Within r2SCAN, Cu2ZnGeTe2S2 in C2 is found to have an incompressibility of 66 GPa.
Within r2SCAN, Ba₃In₉Sn₂ in Immm is found to have a Re εr at 633 nm wavelength of -6.6 and an imaginary relative permittivity (2nk) at 633 nm of 23.
C₁₃H₁₂Cl₂O₆Zn in P1̄ was studied in r2SCAN+rVV10 shifted to the HSE06 gap, where its n(0) equals 1.76, its ε∞ equals 3.10, its refractive index at 589 nm equals 1.82, its birefringence in the long-wavelength limit equals 0.256, its optical anisotropy Δn (589 nm) equals 0.318 and its Abbe no. equals 16.
Within r2SCAN, Sr₂Zn₃In in Cm is found to have a CIE 1976 lightness of 83, an a* coordinate in CIELAB color space of -2, a CIE b* of 10 and a C* value in CIELAB color space of 10.
ZrTiCo2 in Cmcm was studied in r2SCAN, where its shortest Ti–Co bond length equals 2.59 Å and its shortest Zr–Co bond length equals 2.65 Å.
Al6Am4O12Te in I-43m was studied in r2SCAN, where its theoretical VBM–CBM gap equals 0.16 eV.
Within r2SCAN, Zr₂MoIn in P4/mmm is found to have a shear elastic modulus of 47.7 GPa, a modulus of elasticity of 127 GPa, a Poisson ratio of 0.33, a calculated density of 7.98 g cm⁻³, a bulk modulus under hydrostatic loading of 121 GPa and a universal anisotropy of 0.19.
Within r2SCAN+rVV10, CsMg₄SbP₂ in P4/mmm is found to have a shortest Mg–P bond length of 2.55 Å, a shortest Mg–Sb bond length of 2.91 Å and a shortest Cs–P bond length of 3.95 Å.